First-principles data

We ran hybrid DFT (HSE06) on orthorhombic KLaO₄Si (space group Pnma) and found that its calculated band-gap energy is 6.48 eV.
We ran r2SCAN+rVV10 on trigonal AgBiS₂ (space group P3̄m1) and found that its volume is 23.9 Å³/atom.
We ran r2SCAN+rVV10 on tetragonal As₂Mg₄Te₃Zn₂ (space group I4̄m2) and found that its ΔHf is -0.69 eV atom⁻¹.
When rhombohedral B₁₂BeH₁₂ (space group R3̄) is calculated with DFT (r2SCAN), the total magnetic moment per atom is 0.00 μ_B/atom.
When the triclinic AsRbReTe₇W₅(001) surface (space group P1) is calculated with DFT (r2SCAN) (remark: on the Rb side of (001), next to Re), the DFT-r2SCAN reaction barrier for CH₄ dissociation starting from the free molecule and clean surface is 0.69 eV, the CH₄ dissociation barrier relative to the adsorbed molecule at the r2SCAN level is 0.80 eV and the r2SCAN transition-state energy for CH₄ dissociation is 0.69 eV.
When the orthorhombic O₄PdRu(010) surface (space group Cmmm) is calculated with RPBE, the E_ads of OH (RPBE) is 1.17 eV.
When orthorhombic AlCNSi (space group Pca2₁) (carriers: holes) is calculated with HSE06 with spin-orbit coupling where it matters, averaged at 300 K, the direction-averaged hole mass from HSE06 is 0.97 m_0.
When Nb2Mo2O11 (space group Pmn21) is calculated with DFT (r2SCAN), the density is 4.34 g/cm³, the decomposition energy (negative if stable) is 17 meV per atom and the cohesive energy is 6.13 eV atom⁻¹.
Experimentally, GeSb4Te7 (amorphous) has an optical gap of 0.5 eV (film, optical transmission). We ran hybrid DFT (HSE06) on hexagonal GeSb₄Te₇ and found that its calculated direct band gap is 0.59 eV and its calculated Eg (with SOC) is 0.15 eV.
We ran DFT (r2SCAN) on ScGaO3 (space group C2/m) and found that its volume is 11.8 Å³/atom.
When monoclinic GeO₅Y₂ (space group C2/c) (carriers: electrons) is calculated with HSE06 with spin-orbit coupling where it matters, at 300 K, the electron density-of-states effective mass (HSE06) is 0.47 m_0.
When LaB2C (space group R-3m) is calculated with DFT (r2SCAN), the density is 5.52 g/cm³, the decomposition energy (negative if stable) is 22 meV per atom, the cohesive energy is 6.50 eV atom⁻¹ and the DOS(EF) is 0.30 per eV per atom.
When HgZn2BeTe4 (space group P-42m) is calculated with DFT (r2SCAN), the calculated band-gap energy is 1.20 eV.
We ran DFT (r2SCAN) on rhombohedral ordered CuSe₀.₅S₀.₅ (space group R3m) and found that its volume is 18.1 Å³/atom.
When Nb2MoCN2 (space group P-6m2) is calculated with DFT (r2SCAN), the volume is 10.7 Å³/atom.
We ran r2SCANh on triclinic La₄O₂₈Rb₄ReSbTa₆ (space group P1) and found that its calculated Eg (with SOC) is 1.24 eV and its decomposition energy (negative if stable) is 50 meV per atom.
We ran DFT (PBEsol) on monoclinic Cu₅S₃ (space group C2/m) and found that its density is 5.58 g/cm³, its decomposition energy (negative if stable) is 47 meV per atom and its DOS(EF) is 0.40 per eV per atom.
When the monoclinic Ge₂Os(101̄) surface (space group C2/m) is calculated with r2SCAN+rVV10, the workfunction is 4.75 eV.
When orthorhombic LaMoO₆Sb (space group Pnna) is calculated with DFT (r2SCAN), the bulk modulus B0 is 69 GPa.
When AgNiCo4S8 (space group F-43m) is calculated with DFT (r2SCAN), the bulk modulus B0 is 107 GPa.
When monoclinic AlGaO₃ is calculated with DFT (r2SCAN), the volume is 9.8 Å³/atom.
We ran DFT (r2SCAN) on rhombohedral LiO₂Zr₂ (space group R3̄m) and found that its volume is 13.6 Å³/atom.
We ran DFT (r2SCAN) on Ta19Nb4Pb2 (space group P4/mmm) and found that its total magnetic moment per atom is 0.00 μ_B/atom.
When tetragonal CdK₂O₄Sn (space group I4̄) is calculated with hybrid DFT (HSE06), the calculated band-gap energy is 3.15 eV.